crystal  space group  theory  remark  mixing energy relative to Pd$_2$P and Pd$_2$Bi in the Cmc21 structure [meV atom⁻¹]
Pd$_8$Bi$_3$P  #8  HSE06 hybrid DFT  doubtful: the cell and its end members may not have kept one structure  -6.765